* tetragonal Al2Pd3Sc (space group P4/mmm): PET-OMAD-S (machine-learned potential) second-order elastic constant C44 62.34 GPa, Poisson's ratio (Voigt–Reuss–Hill average) 0.346
* hexagonal HfN6Zr5 (space group P-6m2): PET-MAD-S 1.6 (machine-learned potential) second-order elastic constant C44 143.2 GPa, Poisson's ratio (Voigt–Reuss–Hill average) 0.213, longitudinal sound velocity vl (polycrystalline) 7.450 km/s, isotropic aggregate VS 4.497 km/s, θD from the mean sound velocity 647.7 K
* hexagonal CaMoN2 (space group P63/mmc): GGA-PBEsol second-order elastic constant C44 168.1 GPa, Poisson's ratio (Voigt–Reuss–Hill average) 0.221, longitudinal sound velocity vl (polycrystalline) 8.566 km/s, isotropic aggregate VS 5.128 km/s, θD from the mean sound velocity 759.4 K
* rhombohedral BrCsF2 (space group R-3m): PET-MAD-S 1.6 (machine-learned potential) second-order elastic constant C44 11.55 GPa, Poisson's ratio (Voigt–Reuss–Hill average) 0.285, longitudinal sound velocity vl (polycrystalline) 2.655 km/s, isotropic aggregate VS 1.456 km/s, θD from the mean sound velocity 168.6 K
* hexagonal CaGaSc (space group P63/mmc): PET-OMat-S (machine-learned potential) second-order elastic constant C44 41.83 GPa, Poisson's ratio (Voigt–Reuss–Hill average) 0.207, longitudinal sound velocity vl (polycrystalline) 5.005 km/s, isotropic aggregate VS 3.042 km/s, θD from the mean sound velocity 346.6 K
* tetragonal ordered MgS0.5Se0.5 (space group I-42d): PET-OMAD-S (machine-learned potential) second-order elastic constant C44 21.26 GPa, Poisson's ratio (Voigt–Reuss–Hill average) 0.370, longitudinal sound velocity vl (polycrystalline) 5.023 km/s, isotropic aggregate VS 2.283 km/s, θD from the mean sound velocity 264.6 K
* Mg2LuAs2 (space group P-3m1): PET-OMAD-S (machine-learned potential) second-order elastic constant C44 39.38 GPa, Poisson's ratio (Voigt–Reuss–Hill average) 0.323, longitudinal sound velocity vl (polycrystalline) 4.017 km/s, isotropic aggregate VS 2.053 km/s, θD from the mean sound velocity 246.0 K
* TiZrCu2 (space group P4mm): MACE-MPA-0 (machine-learned potential) second-order elastic constant C44 70.92 GPa, Poisson's ratio (Voigt–Reuss–Hill average) 0.317, longitudinal sound velocity vl (polycrystalline) 5.169 km/s, isotropic aggregate VS 2.675 km/s, θD from the mean sound velocity 353.7 K
* tetragonal Ag2Ba3Mg (space group P4/mmm): PET-MAD-S 1.6 (machine-learned potential) second-order elastic constant C44 16.25 GPa, Poisson's ratio (Voigt–Reuss–Hill average) 0.293, longitudinal sound velocity vl (polycrystalline) 2.826 km/s, isotropic aggregate VS 1.530 km/s, θD from the mean sound velocity 154.4 K
* trigonal GeLaO6Ta (space group P-31c): MACE-MPA-0 (machine-learned potential) second-order elastic constant C44 50.14 GPa, Poisson's ratio (Voigt–Reuss–Hill average) 0.317, longitudinal sound velocity vl (polycrystalline) 5.618 km/s, isotropic aggregate VS 2.908 km/s, θD from the mean sound velocity 407.1 K
* Ge3SnSeTe3 (space group P4/mmm): PET-OMAD-S (machine-learned potential) second-order elastic constant C44 9.96 GPa, Poisson's ratio (Voigt–Reuss–Hill average) 0.292, longitudinal sound velocity vl (polycrystalline) 3.644 km/s, isotropic aggregate VS 1.974 km/s, θD from the mean sound velocity 220.9 K
* SrZn2CdGa (space group I4mm): PET-MAD-S 1.6 (machine-learned potential) second-order elastic constant C44 22.96 GPa, Poisson's ratio (Voigt–Reuss–Hill average) 0.309, longitudinal sound velocity vl (polycrystalline) 3.663 km/s, isotropic aggregate VS 1.927 km/s, θD from the mean sound velocity 229.7 K